Calculated properties

| crystal | system | theory | remark | result |
|---|---|---|---|---|
| CsCl-type RhAl(110) with one adsorbed Ti atom per cell | 100 Å² surface cell | PBEsol + Boltzmann transport | the same calculation in r2SCAN missed its lab check on pure metals; a wider cell would probably scatter more | diffuse scattering fraction 1 - p (0 for specular scattering) 0.344; thickness-normalized surface resistivity contribution, Δρ·t per surface, thick film, current-direction average 9.53 μΩ cm nm; thickness-normalised excess resistivity Δρ·d for one surface of a thick film, current in the [001] direction 13.21 μΩ cm nm; thickness-normalised excess resistivity Δρ·d for one surface of a thick film, current in the [1-10] direction 5.88 μΩ cm nm; non-specular (diffuse) scattering cross section per defect 24.3 Å²; Δ(ρt)/n_d with n_d in nm⁻² (clean surface as reference) 6.74 μΩ cm nm |
| Pd/Si-terminated Fe2P-type Pd2Si(0001) under a thin melt-quenched SiO2 layer | layer of 39 atoms per nm², mean of 2 samples, cut with its top layer 1.75 Å above the next (Pd/Si) layer, termination variant 1, 145 Å² surface cell | LAK + Boltzmann transport | the same calculation in r2SCAN missed its lab check on pure metals; a learned potential made the layer | diffuse scattering fraction 1 - p (0 for specular scattering) 0.648; (ρ_film − ρ_0)·t/2 for a thick film with two identical surfaces 31.14 μΩ cm nm |
| fcc Cu(111) with one substitutional Sn atom per cell in its top layer | in-plane cell area 89 Å² | r2SCAN + Boltzmann transport | this method missed its lab check | diffuse scattering fraction 1 - p (0 for specular scattering) 0.454; (ρ_film − ρ_0)·t/2 for a thick film with two identical surfaces 5.30 μΩ cm nm; non-specular (diffuse) scattering cross section per defect 22.6 Å²; Δ(ρt)/n_d with n_d in nm⁻² (clean surface as reference) 2.64 μΩ cm nm |
| hcp ruthenium (10-10) surface beneath a thin melt-quenched layer of SiO2 | overlayer of 39 atoms/nm², averaged over 2 samples, substrate cut with a first interlayer spacing of 0.78 Å, surface cell area 92 Å² | LAK + Boltzmann transport | the same calculation in r2SCAN missed its lab check; a learned potential made the layer | diffuse scattering fraction 1 - p (0 for specular scattering) 0.815; thickness-normalized surface resistivity contribution, Δρ·t per surface, thick film, current-direction average 5.51 μΩ cm nm; thickness-normalised excess resistivity Δρ·d for one surface of a thick film, current in the [1-210] direction 7.21 μΩ cm nm; thickness-normalised excess resistivity Δρ·d for one surface of a thick film, current in the [0001] direction 3.81 μΩ cm nm |
| bcc W(110) under a monolayer of hexagonal BN | in-plane cell area 114 Å² | LAK + Boltzmann transport | the same calculation in r2SCAN missed its lab check | diffuse scattering fraction 1 - p (0 for specular scattering) 0.029; thickness-normalized surface resistivity contribution, Δρ·t per surface, thick film, current-direction average 0.48 μΩ cm nm; thickness-normalised excess resistivity Δρ·d for one surface of a thick film, current in the [001] direction 0.43 μΩ cm nm; thickness-normalised excess resistivity Δρ·d for one surface of a thick film, current in the [1-10] direction 0.53 μΩ cm nm |
| clean Si-terminated PdSi(001) surface (MnP-type structure) | as-cut d_12 = 0.73 Å, second layer (Pd), 1x1 surface unit cell | r2SCAN + Boltzmann transport | this method missed its lab check on pure metals | diffuse scattering fraction 1 - p (0 for specular scattering) 0.216; thickness-normalized surface resistivity contribution, Δρ·t per surface, thick film, current-direction average 4.35 μΩ cm nm; thickness-normalised excess resistivity Δρ·d for one surface of a thick film, current in the [010] direction 7.54 μΩ cm nm; thickness-normalised excess resistivity Δρ·d for one surface of a thick film, current in the [100] direction 1.15 μΩ cm nm; 1 - p, unrelaxed (0 for a specular surface) 0.209; excess resistivity × film thickness per surface, thick-film limit, assuming completely diffuse surface scattering 20.10 μΩ cm nm |
| C54 TiSi2(001) with one adsorbed Al atom per cell | 157 Å² surface cell, with a the shortest axis and c the longest | PBEsol + Boltzmann transport | the same calculation in r2SCAN missed its lab check on pure metals; the bare face reconstructs in this cell | diffuse scattering fraction 1 - p (0 for specular scattering) 0.457; thickness-normalized surface resistivity contribution, Δρ·t per surface, thick film, current-direction average 7.54 μΩ cm nm; thickness-normalised excess resistivity Δρ·d for one surface of a thick film, current in the [100] direction 8.17 μΩ cm nm; thickness-normalised excess resistivity Δρ·d for one surface of a thick film, current in the [010] direction 6.91 μΩ cm nm; non-specular (diffuse) scattering cross section per defect 33.2 Å²; Δ(ρt)/n_d with n_d in nm⁻² (clean surface as reference) 5.48 μΩ cm nm |
| P-3m1 Pt2Al3(01-12) under a thin melt-quenched SiO2 layer | surface cell of 151 Å², layer of 40 atoms/nm², ensemble average over 2 samples | PBEsol + SOC + Boltzmann transport | the same calculation in r2SCAN missed its lab check on pure metals; a learned potential made the layer | diffuse scattering fraction 1 - p (0 for specular scattering) 0.881; thickness-normalized surface resistivity contribution, Δρ·t per surface, thick film, current-direction average 26.29 μΩ cm nm; thickness-normalised excess resistivity Δρ·d for one surface of a thick film, current in the [2-1-10] direction 21.84 μΩ cm nm; thickness-normalised excess resistivity Δρ·d for one surface of a thick film, current in the [01-1-1] direction 30.72 μΩ cm nm |
| fcc rhodium (100) surface beneath a thin melt-quenched layer of SiO2 | surface cell of 116 Å², layer of 39 atoms/nm², ensemble average over 2 samples | PBEsol + Boltzmann transport | the same calculation in r2SCAN missed its lab check; a learned potential made the layer | diffuse scattering fraction 1 - p (0 for specular scattering) 0.828; (ρ_film − ρ_0)·t/2 for a thick film with two identical surfaces 5.55 μΩ cm nm |
| (110) face of CsCl-type OsAl with an isolated F adatom in each surface cell | in-plane cell area 102 Å² | PBEsol + SOC + Boltzmann transport | the same calculation in r2SCAN missed its lab check on pure metals; the bare face reconstructs in this cell | diffuse scattering fraction 1 - p (0 for specular scattering) 0.706; thickness-normalized surface resistivity contribution, Δρ·t per surface, thick film, current-direction average 8.21 μΩ cm nm; thickness-normalised excess resistivity Δρ·d for one surface of a thick film, current in the [001] direction 6.19 μΩ cm nm; thickness-normalised excess resistivity Δρ·d for one surface of a thick film, current in the [1-10] direction 10.21 μΩ cm nm; non-specular (diffuse) scattering cross section per defect 23.6 Å²; Δ(ρt)/n_d with n_d in nm⁻² (clean surface as reference) 2.74 μΩ cm nm |
| Mo-terminated A15 Mo3Al(110) with a flat, clean surface | as-cut d_12 = 0.87 Å, second layer (Al), 1x1 surface unit cell | LAK + Boltzmann transport | the same calculation in r2SCAN missed its lab check on pure metals | diffuse scattering fraction 1 - p (0 for specular scattering) 0.193; thickness-normalized surface resistivity contribution, Δρ·t per surface, thick film, current-direction average 4.31 μΩ cm nm; thickness-normalised excess resistivity Δρ·d for one surface of a thick film, current in the [001] direction 3.24 μΩ cm nm; thickness-normalised excess resistivity Δρ·d for one surface of a thick film, current in the [1-10] direction 5.38 μΩ cm nm; 1 - p, unrelaxed (0 for a specular surface) 0.182; excess resistivity × film thickness per surface, thick-film limit, assuming completely diffuse surface scattering 22.39 μΩ cm nm |
| fcc Al(111) roughened by a half-monolayer strip of its own atoms between two straight steps | steps about 14.7 Å apart, 83 Å² surface cell | r2SCAN + Boltzmann transport | this method missed its lab check | diffuse scattering fraction 1 - p (0 for specular scattering) 0.634; thickness-normalized surface resistivity contribution, Δρ·t per surface, thick film, current-direction average 6.00 μΩ cm nm; size-effect resistivity increase × thickness for one surface (thick film, J ∥ [10-1], J ∥ steps) 4.66 μΩ cm nm; thick-film resistivity increase times thickness per surface for current along [1-21], perpendicular to the steps 7.34 μΩ cm nm |
| Al-terminated L12 Al3Zr(100) with a flat, clean surface | 1×1 surface unit cell | LAK + Boltzmann transport | the same calculation in r2SCAN missed its lab check on pure metals | diffuse scattering fraction 1 - p (0 for specular scattering) 0.177; (ρ_film − ρ_0)·t/2 for a thick film with two identical surfaces 3.30 μΩ cm nm; 1 - p, unrelaxed (0 for a specular surface) 0.183; excess resistivity × film thickness per surface, thick-film limit, assuming completely diffuse surface scattering 18.69 μΩ cm nm |
| C2/m CuAl(001), Cu termination, smooth bare surface | cut with its top layer 1.33 Å above the next (Al/Cu) layer, primitive surface cell, cell with β = 125° | r2SCAN + Boltzmann transport | this method missed its lab check on pure metals | diffuse scattering fraction 1 - p (0 for specular scattering) 0.453; thickness-normalized surface resistivity contribution, Δρ·t per surface, thick film, current-direction average 10.61 μΩ cm nm; thickness-normalised excess resistivity Δρ·d for one surface of a thick film, current in the [010] direction 5.15 μΩ cm nm; thickness-normalised excess resistivity Δρ·d for one surface of a thick film, current in the [100] direction 16.09 μΩ cm nm; 1 - p, unrelaxed (0 for a specular surface) 0.446; excess resistivity × film thickness per surface, thick-film limit, assuming completely diffuse surface scattering 23.45 μΩ cm nm |
| SiOCH/W(100) interface with a thin melt-quenched SiOCH layer on bcc W | surface cell of 161 Å², layer of 53 atoms/nm², ensemble average over 2 samples | PBEsol + Boltzmann transport | the same calculation in r2SCAN missed its lab check; a learned potential made the layer; the bare face reconstructs in this cell; a lower electronic state was found but not used | diffuse scattering fraction 1 - p (0 for specular scattering) 0.805; (ρ_film − ρ_0)·t/2 for a thick film with two identical surfaces 13.93 μΩ cm nm |
| Si-terminated MnP-type PtSi(100) with a flat, clean surface | cut with its top layer 0.96 Å above the next (Pt) layer, primitive surface cell | PBEsol + SOC + Boltzmann transport | the same calculation in r2SCAN missed its lab check on pure metals | diffuse scattering fraction 1 - p (0 for specular scattering) 0.181; thickness-normalized surface resistivity contribution, Δρ·t per surface, thick film, current-direction average 5.60 μΩ cm nm; thickness-normalised excess resistivity Δρ·d for one surface of a thick film, current in the [010] direction 9.39 μΩ cm nm; thickness-normalised excess resistivity Δρ·d for one surface of a thick film, current in the [001] direction 1.87 μΩ cm nm; 1 - p, unrelaxed (0 for a specular surface) 0.250; excess resistivity × film thickness per surface, thick-film limit, assuming completely diffuse surface scattering 30.91 μΩ cm nm |
| hexagonal close-packed Ru(10-10) with randomly deposited, annealed C at an areal density of 7.6 atoms/nm² | mean of 2 samples, cut with its top layer 0.78 Å above the next, 92 Å² surface cell | LAK + Boltzmann transport | the same calculation in r2SCAN missed its lab check | diffuse scattering fraction 1 - p (0 for specular scattering) 0.775; thickness-normalized surface resistivity contribution, Δρ·t per surface, thick film, current-direction average 5.24 μΩ cm nm; thickness-normalised excess resistivity Δρ·d for one surface of a thick film, current in the [1-210] direction 6.90 μΩ cm nm; thickness-normalised excess resistivity Δρ·d for one surface of a thick film, current in the [0001] direction 3.59 μΩ cm nm |
| CsCl-type NiAl(110) with one adsorbed Ru atom per cell | 93 Å² surface cell | r2SCAN + Boltzmann transport | this method missed its lab check on pure metals; a lower electronic state was found but not used | diffuse scattering fraction 1 - p (0 for specular scattering) 0.658; thickness-normalized surface resistivity contribution, Δρ·t per surface, thick film, current-direction average 9.12 μΩ cm nm; thickness-normalised excess resistivity Δρ·d for one surface of a thick film, current in the [001] direction 5.69 μΩ cm nm; thickness-normalised excess resistivity Δρ·d for one surface of a thick film, current in the [1-10] direction 12.57 μΩ cm nm; non-specular (diffuse) scattering cross section per defect 42.1 Å²; Δ(ρt)/n_d with n_d in nm⁻² (clean surface as reference) 5.83 μΩ cm nm |
| hcp ruthenium (11-20) surface beneath a thin melt-quenched layer of SiOCH | surface cell of 80 Å², layer of 58 atoms/nm², ensemble average over 2 samples | LAK + Boltzmann transport | the same calculation in r2SCAN missed its lab check; a learned potential made the layer; some of the deposited atoms didn't stay | diffuse scattering fraction 1 - p (0 for specular scattering) 0.805; thickness-normalized surface resistivity contribution, Δρ·t per surface, thick film, current-direction average 6.18 μΩ cm nm; thickness-normalised excess resistivity Δρ·d for one surface of a thick film, current in the [0001] direction 3.53 μΩ cm nm; thickness-normalised excess resistivity Δρ·d for one surface of a thick film, current in the [1-100] direction 8.83 μΩ cm nm |
| fluorite CoSi2(110) with a flat, clean surface | 1×1 surface unit cell | r2SCAN + Boltzmann transport | this method missed its lab check on pure metals; the bare face reconstructs in a wider cell | diffuse scattering fraction 1 - p (0 for specular scattering) 0.257; thickness-normalized surface resistivity contribution, Δρ·t per surface, thick film, current-direction average 4.46 μΩ cm nm; thickness-normalised excess resistivity Δρ·d for one surface of a thick film, current in the [1-10] direction 0.98 μΩ cm nm; thickness-normalised excess resistivity Δρ·d for one surface of a thick film, current in the [001] direction 7.92 μΩ cm nm; 1 - p, unrelaxed (0 for a specular surface) 0.234; excess resistivity × film thickness per surface, thick-film limit, assuming completely diffuse surface scattering 17.34 μΩ cm nm |
| bcc Mo(100) under a thin melt-quenched SiC layer | layer of 44 atoms per nm², mean of 2 samples, 159 Å² surface cell | PBEsol + Boltzmann transport | the same calculation in r2SCAN missed its lab check; a learned potential made the layer; the bare face reconstructs in this cell | diffuse scattering fraction 1 - p (0 for specular scattering) 0.594; (ρ_film − ρ_0)·t/2 for a thick film with two identical surfaces 7.28 μΩ cm nm |
| P-3m1 Pt2Al3(01-12) with one adsorbed Cl atom per cell | in-plane cell area 151 Å² | r2SCAN + Boltzmann transport | this method missed its lab check on pure metals | diffuse scattering fraction 1 - p (0 for specular scattering) 0.553; thickness-normalized surface resistivity contribution, Δρ·t per surface, thick film, current-direction average 15.97 μΩ cm nm; thickness-normalised excess resistivity Δρ·d for one surface of a thick film, current in the [2-1-10] direction 4.33 μΩ cm nm; thickness-normalised excess resistivity Δρ·d for one surface of a thick film, current in the [01-1-1] direction 27.77 μΩ cm nm; non-specular (diffuse) scattering cross section per defect 5.3 Å²; Δ(ρt)/n_d with n_d in nm⁻² (clean surface as reference) 1.52 μΩ cm nm |
| S/Ir(111) (fcc) with one S adatom per cell | in-plane cell area 102 Å² | r2SCAN + Boltzmann transport | this method missed its lab check | diffuse scattering fraction 1 - p (0 for specular scattering) 0.717; (ρ_film − ρ_0)·t/2 for a thick film with two identical surfaces 4.20 μΩ cm nm; non-specular (diffuse) scattering cross section per defect 21.6 Å²; Δ(ρt)/n_d with n_d in nm⁻² (clean surface as reference) 1.27 μΩ cm nm |
| Al-terminated CsCl-type RuAl(100) under a thin melt-quenched TiN layer | surface cell of 142 Å², layer of 44 atoms/nm², ensemble average over 2 samples | PBEsol + Boltzmann transport | the same calculation in r2SCAN missed its lab check on pure metals; a learned potential made the layer; so thin a layer can crystallize, which makes the result depend on the cell; a wider cell would probably scatter more | diffuse scattering fraction 1 - p (0 for specular scattering) 0.333; (ρ_film − ρ_0)·t/2 for a thick film with two identical surfaces 2.82 μΩ cm nm |